Computed values

With PBEsol, we obtain for ordered Ge₀.₅Si₀.₅O₂ (C222₁) ((001) plane strained biaxially by +3%) a first-shell Ge bond distance (max.) of 1.746 Å and a lattice strain Δd/d_0 of the (001) planes of -0.267 %.

Calculations on HfSn₂GeO₈ (Cmm2) with LDA yield a first-shell Ge bond distance (max.) of 1.918 Å.

With r²SCAN+rVV10, we obtain for ordered Sn₀.₂Ge₀.₈Se₀.₂Te₀.₈ (Cm) ((100) plane strained biaxially by -1%) a first-shell Ge bond distance (max.) of 3.134 Å and a lattice strain Δd/d_0 of the (100) planes of 0.847 %.

Calculations on Te₂GeO₆ (P2₁/c) (uniaxially strained by +2% along [001]) with PBEsol yield a first-shell Ge bond distance (max.) of 1.905 Å and an avg. transverse strain ε_T of -0.649 %.

With PBEsol, we obtain for Ge2SnSiO8 (Pm) (-0.5% biaxial strain in the (001) plane) a first-shell Ge bond distance (max.) of 1.922 Å and a lattice strain Δd/d_0 of the (001) planes of 0.576 %.

With r2SCAN, we obtain for Si₂GeP₄ (P2₁/m) (uniaxially strained by +1.5% along [001]) a first-shell Ge bond distance (max.) of 2.345 Å and an avg. transverse strain ε_T of -0.548 %.

With PBE, we obtain for SnSiGe (Cm) (+0.8% biaxial strain in the (100) plane) a first-shell Ge bond distance (max.) of 2.693 Å and a lattice strain Δd/d_0 of the (100) planes of -0.361 %.

With PBEsol, we obtain for monoclinic CoGe (C2/m) (+2.4% biaxial strain in the (001) plane) a first-shell Ge bond distance (max.) of 2.559 Å and a lattice strain Δd/d_0 of the (001) planes of -1.431 %.

Calculations on ordered NiGe₀.₁₂₅Si₀.₈₇₅ (Pm) (uniaxially strained by +3.6% along [001]) with PBE yield a first-shell Ge bond distance (max.) of 2.702 Å and an avg. transverse strain ε_T of -1.321 %.

With PBEsol, we obtain for ordered SnGe₀.₅Si₁.₅N₄ (Pm) ((001) plane strained biaxially by +0.75%) a first-shell Ge bond distance (max.) of 1.825 Å.

Calculations on ordered GeS₀.₅Se₀.₂₅Te₀.₂₅ (Pm) ((001) plane strained biaxially by -1%) with rev-vdW-DF2 yield a first-shell Ge bond distance (max.) of 2.625 Å and a lattice strain Δd/d_0 of the (001) planes of 0.445 %.

With PBEsol, we obtain for GeSi3O8 (Immm) (-0.75% biaxial strain in the (001) plane) a first-shell Ge bond distance (max.) of 1.885 Å and a lattice strain Δd/d_0 of the (001) planes of 0.231 %.

With PBEsol, we obtain for ordered Si₀.₅Ge₀.₅ (Cc) ((010) plane strained biaxially by -1%) a first-shell Ge bond distance (max.) of 2.450 Å and a lattice strain Δd/d_0 of the (010) planes of 0.516 %.

With PBEsol, we obtain for ZrVSiGe (Pmm2) (-2.4% biaxial strain in the (001) plane) a first-shell Ge bond distance (max.) of 2.846 Å and a lattice strain Δd/d_0 of the (001) planes of 3.694 %.

With PBEsol, we obtain for Si₂CGe (Cm) ((001) plane strained biaxially by +1%) a first-shell Ge bond distance (max.) of 2.452 Å and a lattice strain Δd/d_0 of the (001) planes of -0.669 %.

With PBEsol, we obtain for ordered TiSi₀.₅Ge₁.₅ (C222) ((001) plane strained biaxially by +2%) a first-shell Ge bond distance (max.) of 3.325 Å and a lattice strain Δd/d_0 of the (001) planes of -0.728 %.

With PBEsol, we obtain for GeSi2C2Sn (Imm2) a first-shell Ge bond distance (max.) of 2.451 Å.

Calculations on Sn₂SiGe₃ (Cm) (uniaxially strained by +1.5% along [010]) with r2SCAN yield a first-shell Ge bond distance (max.) of 2.693 Å and an avg. transverse strain ε_T of -0.294 %.

With r2SCAN, we obtain for GeSi3 (Cmcm) (+1.5% uniaxial strain along [001]) a first-shell Ge bond distance (max.) of 2.407 Å and an avg. transverse strain ε_T of -0.293 %.

Calculations on Ge₅Si (Imm2) with PBEsol yield a first-shell Ge bond distance (max.) of 2.462 Å.

With PBE, we obtain for SnGe3Si2N8 (Pm) (+0.5% biaxial strain in the (010) plane) a first-shell Ge bond distance (max.) of 1.896 Å and a lattice strain Δd/d_0 of the (010) planes of -0.197 %.

With PBE, we obtain for Ge₂HfSiN₄O₂ (P1) (uniaxially strained by +2% along [010]) a first-shell Ge bond distance (max.) of 1.894 Å and an avg. transverse strain ε_T of -0.637 %.

Calculations on ordered Sn₀.₇₅Ge₀.₂₅O (C2/m) (uniaxially strained by -1.5% along [001]) with rev-vdW-DF2 yield a first-shell Ge bond distance (max.) of 1.975 Å and an avg. transverse strain ε_T of 0.144 %.

With PBEsol, we obtain for ordered PtGe₀.₂₅Si₀.₇₅ (Pmn2₁) a first-shell Ge bond distance (max.) of 2.904 Å.

With PBE, we obtain for ordered Sn₀.₁₂₅Si₀.₃₇₅Ge₀.₅ (Amm2) ((001) plane strained biaxially by -2%) a first-shell Ge bond distance (max.) of 2.590 Å and a lattice strain Δd/d_0 of the (001) planes of 1.427 %.

Calculations on MgGeO₃ (C2/m) (uniaxially strained by +0.75% along [100]) with PBE yield a first-shell Ge bond distance (max.) of 1.841 Å and an avg. transverse strain ε_T of -0.145 %.

With PBE, we obtain for ordered TaSi₀.₅Ge₀.₅ (Pmmm) a first-shell Ge bond distance (max.) of 2.626 Å.

Calculations on the titanium niobium germanide Ti₂NbGe₆ (C222) ((010) plane strained biaxially by -3%) with r2SCAN yield a first-shell Ge bond distance (max.) of 2.897 Å and a lattice strain Δd/d_0 of the (010) planes of 1.343 %.

With PBEsol, we obtain for ordered TiSi₀.₇₅Ge₀.₂₅ (P2/m) (uniaxially strained by +0.8% along [001]) a first-shell Ge bond distance (max.) of 2.976 Å and an avg. transverse strain ε_T of -0.298 %.

With LDA, we obtain for Ta₂Si₂CGe₃ (Cmm2) (pressurized to 12 GPa) a first-shell Ge bond distance (max.) of 2.858 Å and a volumetric strain of -9.536 %.

With PBE, we obtain for ordered Sn₀.₅Ge₀.₅O₂ (P2₁/c) ((100) plane strained biaxially by +1.5%) a first-shell Ge bond distance (max.) of 2.022 Å and a lattice strain Δd/d_0 of the (100) planes of -0.989 %.

With PBEsol, we obtain for Ca₂Mg₂HfScGe₄ (Amm2) ((001) plane strained biaxially by -0.8%) a first-shell Ge bond distance (max.) of 3.012 Å and a lattice strain Δd/d_0 of the (001) planes of 0.379 %.